First-principles data

Calculations on AgInZrSe3 in No. 11 with GGA-PBEsol yield a shear modulus (Hill average) of 20.65 GPa, a Young's modulus (Hill average) of 52.32 GPa, a highest zone-centre vibration of the computed cell of 230.1 cm⁻¹, a Poisson's ratio (Hill average) of 0.267, a longitudinal speed of sound in a polycrystal of 3.200 km/s and a transverse speed of sound in a polycrystal of 1.804 km/s. With r²SCAN, we obtain for AuGaTe2 in No. 122 a lowest optical phonon at the zone centre (negative if imaginary) of 19.64 cm⁻¹. With r²SCAN, we obtain for Na2HgS2 in No. 139 a lowest optical phonon at the zone centre (negative if imaginary) of 21.54 cm⁻¹, a mean electronic relative permittivity of 3.721, a long-wavelength refractive index (mean over directions) of 1.929 and a birefringence (extraordinary less ordinary index) of 0.472. With rev-vdW-DF2, we obtain for TlNbOBr4 in No. 5 (+3.6% shear deformation between [010] and [100]) an energy relative to the unstrained cell of 1.340 meV/atom and a shear stress of 0.429 GPa.